compound, symmetry, method, result
tetragonal Ag₂CuS₄Sn, I-4, r2SCAN meta-GGA, ⟨q_Bader⟩(Ag) 0.46 e; ⟨q_Bader⟩(Cu) 0.63 e; ⟨q_Bader⟩(Sn) 1.54 e; ⟨q_Bader⟩(S) -0.77 e
C10H11Cl2NO2, Pc, r2SCAN+rVV10, energy separation between the two highest valence bands 0.00 eV